DFT results

A Co-on-Ti substitution (Co_Ti) in anatase (titanium(IV) oxide) (M_tot = 2 μ_B at q = +1, M_tot = 1 μ_B at q = 0) was studied in DD-r2SCAN (remark: the same atoms are lower as another defect; a lower electronic state was found; the carrier changes its orbital on the way; the host also self-traps holes; such barriers missed their lab check, and real ones can be far lower), where its activation barrier for capture of a hole at charge 0, Marcus model equals 0.00 eV.